DFT results

With DFT (r2SCAN), we obtain for SrZn2Ga3 in P6/mmm a calculated band gap of 0.00 eV. With DFT-PBEsol, we obtain for Cs₃H₂F in Immm (+0.75% biaxial strain parallel to (001)) (remark: without LO-TO splitting) a top optical phonon of 611 cm-1.